* MoCl5_ads on molybdenum (111): rev-vdW-DF2 (remark: this method missed its lab check; some starts fell apart, so it may be short-lived) Ead (negative = bound) -6.95 eV, energy of formation from Mo(s), HCl(g) and H2(g) -7.62 eV